Calculated properties

At the r²SCAN+rVV10 level, CaCdF4 (space group I41/amd) shows a lowest optical vibration at Γ of 105 cm⁻¹ and a highest vibration at Γ, with the longitudinal shift of 447 cm⁻¹.

At the r²SCAN+U level, Li3Cr2VO6 (space group C2/m) shows a volume of 9 Å³/atom.

At the r²SCAN level, Sn5Se7 (space group C2/m) shows a volume of 28 Å³/atom.

According to r²SCAN, with independent particles, Ho4AsS3 (space group Pm-3m) has a film's extinction coefficient k at 365 nm of 0.78 and a film's refractive index n at 365 nm of 2.18.

At the r²SCAN+rVV10 level, Bi5Se8 (space group F-43m) shows a volume of 33 Å³/atom.

At the r²SCAN level, TaO(PO4) (space group P4/n) shows a density of 5.84 g/cm³, an energy above competing phases of 20 meV/atom and a cohesive energy of 6.44 eV/atom.

At the r²SCAN, with independent particles level, Er3TlS (space group Pnma) shows a film's extinction coefficient k at 365 nm of 1.69 and a film's refractive index n at 365 nm of 2.03.

At the DD-r²SCANH with spin-orbit coupling level, Mg3HgSe4 (space group P-43m) shows an excess of the least direct gap over the band gap by DD-r2SCANH of 0.00 eV.